Simulation summary

| crystal | symmetry | theory | remark | energy of mixing from Mo3ReS4Te4 and Ta3ReS4Te4 in the Pm structure [meV/atom] |
|---|---|---|---|---|
| Ta2MoReS4Te4 | Pm | PBEsol | doubtful: it includes the strain energy of another functional's geometry | -24.35 |